DFT results

Co2Cu (space group P-3m1, trigonal), +3% biaxial strain in the (0001) plane; DFT-PBEsol; net spin moment 1.08 Bohr magnetons per atom
VNbO4 (space group Cmmm, orthorhombic), -1.6% biaxial strain in the (001) plane; DFT-PBEsol; net spin moment 0.31 Bohr magnetons per atom
BaLaFe2O6 (space group Fm-3m, cubic), spins alternating (111) planes; optB88-vdW; net spin moment 0.00 Bohr magnetons per atom
TiVSn2S8 (space group C2/m, monoclinic); DFT (r2SCAN); net spin moment 0.10 Bohr magnetons per atom
MnCoNi6 (space group P4/mmm), -0.8% biaxial strain in the (001) plane; DFT (LDA); net spin moment 1.05 Bohr magnetons per atom
PdFe3 (space group C2/m, monoclinic); PW91 (remark: not the ground state); net spin moment 0.00 Bohr magnetons per atom
hexagonal FeTe (space group P63/mmc, hexagonal); DFT-PBE; net spin moment 0.91 Bohr magnetons per atom
WRe3Se2Te6 (space group P3m1, trigonal); DFT (LDA); net spin moment 0.00 Bohr magnetons per atom
filled skutterudite EuOs4P12; PBE+U; net spin moment 0.40 Bohr magnetons per atom
Li8VO6 (space group R-3, rhombohedral), at 9 GPa; DFT-PBEsol; net spin moment 0.07 Bohr magnetons per atom
CrPS4, nanosheet, -0.5% biaxial strain in its plane; DFT-PBEsol; net spin moment 0.50 Bohr magnetons per atom
CuNiO4, nanosheet, +2% biaxial strain in its plane; DFT-PBEsol; net spin moment 0.14 Bohr magnetons per atom